Computed values

Task: estimate the DFT-r2SCAN result for AuCu in P-6m2.
Answer: density of states within about 0.2 eV of the Fermi energy 0.297 states/eV per atom, mean magnitude of the group velocity on the Fermi surface 11.48 10⁵ m/s, Drude plasma energy ħω_p averaged over directions 8.470 eV, Drude plasma frequency for light polarized in the basal plane 8.407 eV, unscreened plasma frequency along c 8.593 eV and ρ$_{0λ}$ averaged over transport directions 8.205 10⁻¹⁶ Ω m²

Task: estimate the vdW-DF-cx result for ScGeSb in P4/nmm.
Answer: density of states within about 0.2 eV of the Fermi energy 0.646 states/eV per atom